Computed values

| formula | system | theory | net magnetization [μB per atom] |
|---|---|---|---|
| orthorhombic CrB (0 0 1) | 4.3 Å slab | DFT-PBEsol | 0.30 |